According to r2SCAN+rVV10, one Ar atom in non-crystalline SiC hydrogenated to 42 at.% H (cell formula Si<sub>40</sub>C<sub>44</sub>H<sub>60</sub>) (at the TS, bottleneck of one cell, d(center–nearest atom) = 1.6 Å in the unperturbed host, guest–host d<sub>min</sub> = 2.02 Å for Ar···H) (remark: the glass is a bond-switching model) has an Ar Bader charge of -0.03 e, a maximum atomic displacement of the glass of 1.24 Å and a strain energy of the glass network of 0.55 eV.